DFT results

1. transition state for gas-phase ligand exchange between SiHCl(CH2CH3)2 and Zn(C2H5)2 to give SiH(CH2CH3)3 and Zn(C2H5)Cl, along the singlet reaction coordinate: ωB97X-D3(BJ) Zn-Cl distance (forming bond) 2.46 Å, Zn-Cl Mayer bond order (forming bond) 0.39